Simulation summary

Ba4Cu3AuAs4 (barium copper gold arsenide) (Imm2); GGA-PBEsol; energy of formation -0.80 eV/atom
CaRh2GaSi (P4/nmm), (100) surface, 4.1 Å film; GGA-PBEsol; density of states within about 0.2 eV of the Fermi level 0.642 states/eV per atom
Hf5Te4 (hafnium telluride) (I4/m), Sn-for-Hf substitution (13-fold site), substitution level 1/15; SevenNet-0 (machine-learned potential); substitution energy 1.18 eV
FePtCu intermetallic (Imm2); HISS; net moment 1.20 μB/atom
Cs2AgFeCl6 (Fm-3m), neutral Cl vacancy, 40-atom cell; r2SCAN+rVV10 (remark: not the ground state; doubtful: the run may have ended in a false, metastable or unconverged electronic or spin state); largest spin moment on one atom 3.995 μB
Ir2CoPt intermetallic (R3m); MACE-MPA-0 (machine-learned potential); shear modulus (Hill average) 145.3 GPa; Young's modulus (Hill average) 376.1 GPa; elastic constant C11 558.2 GPa; elastic constant C12 221.5 GPa; elastic constant C13 175.6 GPa; elastic constant C33 495.1 GPa
Sc4InGaN6 (Pmm2), neutral N vacancy (site 5 of 6), 24-atom cell, from the pure elements; rSCAN (remark: doubtful: it includes the strain energy of another functional's geometry); defect formation energy 3.44 eV
diniobium carbide (P-3m1); vdW-DF3-opt1; density of states within about 0.4 eV of the Fermi level 0.545 states/eV per atom
Ba2In (Pnma), (100) surface, 11.7 Å film; PET-OMat-S (machine-learned potential); surface energy 0.31 J/m2
V8Ni (I4/mmm), (100) surface, 17.4 Å film; GGA-PBEsol (remark: doubtful: the cells may be in different spin or electronic states, so their differences needn't come from the stated change); work function 4.02 eV
TaPd3 intermetallic (P2_1/m), Cu-for-Pd substitution (site 4 of 4), substitution level 1/24; rMS-RPBEl; density of states within about 0.4 eV of the Fermi level 0.427 states/eV per atom
NbRuP (niobium ruthenium phosphide) (Pnma), (001) facet, 7.1 Å slab; LDA; work function 4.15 eV